We ran r²SCAN+rVV10 on C5H5NO (P41212) (at 2 GPa) and found that its calculated minimum direct energy gap is 3.436 eV.